DFT results

crystal; symmetry; theory; formation energy [eV/atom]; experimental value
CrS; C2/c; r2SCAN; -0.9; formation enthalpy -155.6 kJ/mol (monoclinic, 298 K)